compound, space group, case, theory, result
RhTi₂, I4/mmm, -, r2SCAN, vibrational free energy at 50 K 40 meV atom⁻¹; vibrational free energy at 100 K 38 meV atom⁻¹; vibrational free energy at 200 K 25 meV atom⁻¹; vibrational free energy at 298 K 1 meV atom⁻¹; vibrational free energy at 600 K -111 meV atom⁻¹; vibrational free energy at 1000 K -319 meV atom⁻¹
GaInZnSe₃S, P1, T = 300 K, r2SCAN+rVV10, median mean free path of heat carriers 100 nm; median v_g (heat carriers) 2.1 km s⁻¹; thermal-conductivity-weighted median phonon lifetime 41 ps
Zn₄Se₃S, P4̄3m, -, r2SCAN, Zn-projected mean phonon frequency 147 cm^-1; Se-projected mean phonon frequency 164 cm^-1; S-projected mean phonon frequency 263 cm^-1
Cs4Bi2MnCl12, R-3m, -, r2SCAN+U+rVV10, V/N 31.1 Å3/atom